First-principles data

r2SCAN+rVV10 predicts that one Ti atom on free-standing monolayer GaSe with one Se vacancy in the upper face (remark: this method missed its lab check; may not be converged) has an ETS (through-sheet penetration, free atom = 0) of -2.49 eV, an ETS for penetration vs. bulk Ti of 2.38 eV and a relative energy of the pass-through transition state (zero: adatom on pristine sheet) of -1.35 eV.
r2SCAN+rVV10 gives one K atom on free-standing monolayer 1T-TiS2 with two S vacancies, one in each face and as close as they can be (remark: this method missed its lab check; the empty opening is metastable) an ETS (through-sheet penetration, free atom = 0) of -0.69 eV, an ETS for penetration vs. bulk K of 0.23 eV and a relative energy of the pass-through transition state (zero: adatom on pristine sheet) of 2.76 eV.
HSE06+rVV10 on r2SCAN+rVV10 geometries predicts that one Cu atom on free-standing monolayer 1H-MoSe2 with O in place of one Se of the upper face (remark: the same calculation in r2SCAN+rVV10 missed its lab check; the path crosses beside the opening) has an ETS (through-sheet penetration, free atom = 0) of 0.51 eV and a relative energy of the pass-through transition state (zero: adatom on pristine sheet) of 1.77 eV.
rev-vdW-DF2 on r2SCAN+rVV10 geometries gives lone lithium atom on a free-standing one-layer GaS membrane with one missing S atom in the top face (remark: the same calculation in r2SCAN+rVV10 missed its lab check) an ETS (through-sheet penetration, free atom = 0) of -0.59 eV and a relative energy of the pass-through transition state (zero: adatom on pristine sheet) of 0.62 eV.
RPBE on r2SCAN+rVV10 geometries gives one Ti atom on defect-free freestanding single-layer GaS (remark: the same calculation in r2SCAN+rVV10 missed its lab check; the highest hop lies on one face, not in the crossing) an ETS (through-sheet penetration, free atom = 0) of -0.95 eV.
r2SCAN+rVV10 predicts that lone tungsten atom on a free-standing one-layer 1T-PtS₂ membrane with one missing S atom in the top face (remark: this method missed its lab check) has an ETS (through-sheet penetration, free atom = 0) of -2.44 eV and an ETS for penetration vs. bulk W of 5.92 eV.
RPBE on r2SCAN+rVV10 geometries predicts that one Nb atom on free-standing graphene with a single C vacancy whose 3 rim atoms are replaced by N (remark: the same calculation in r2SCAN+rVV10 missed its lab check; the saddle is unconfirmed) has an ETS (through-sheet penetration, free atom = 0) of -2.96 eV and a relative energy of the pass-through transition state (zero: adatom on pristine sheet) of -2.23 eV.
r2SCAN+rVV10 predicts that single Pd adatom on freestanding single-layer h-BN with an N-centred tetravacancy (central N and its three neighbours removed) (remark: this method missed its lab check; the top is a crossing of two electronic states) has an ETS (through-sheet penetration, free atom = 0) of -6.29 eV, an ETS for penetration vs. bulk Pd of -1.85 eV and a relative energy of the pass-through transition state (zero: adatom on pristine sheet) of -5.00 eV.
RPBE on r2SCAN+rVV10 geometries predicts that isolated Na atom on substrate-free 1H-MoS₂ single layer with two side-by-side through-thickness S divacancies (remark: the same calculation in r2SCAN+rVV10 missed its lab check) has an ETS (through-sheet penetration, free atom = 0) of 1.91 eV and a relative energy of the pass-through transition state (zero: adatom on pristine sheet) of 2.78 eV.
RPBE-D3(0) on r2SCAN+rVV10 geometries gives a single nitrogen atom on a pristine suspended graphene membrane (remark: r2SCAN+rVV10 missed the one such barrier measured; bonds of the sheet break open; partly strain, at r2SCAN+rVV10's lattice constant) a relative energy ΔE at the permeation TS (vs. free atom) of 3.56 eV and an energy relative to ½ N2 (at the transition state for passing through) of 8.59 eV.
HSE06+rVV10 on r2SCAN+rVV10 geometries predicts that single Li atom on free-standing graphene with a six-atom vacancy (one ring removed) whose 6 edge atoms are each terminated by one H (remark: the same calculation in r2SCAN+rVV10 missed its lab check) has an ETS (through-sheet penetration, free atom = 0) of 0.18 eV and a relative energy of the pass-through transition state (zero: adatom on pristine sheet) of 1.50 eV.
RPBE on r2SCAN+rVV10 geometries predicts that one Pt atom on free-standing monolayer GaS with one S vacancy in the upper face (remark: the same calculation in r2SCAN+rVV10 missed its lab check; the path crosses beside the opening) has an ETS (through-sheet penetration, free atom = 0) of -1.89 eV and a relative energy of the pass-through transition state (zero: adatom on pristine sheet) of 0.65 eV.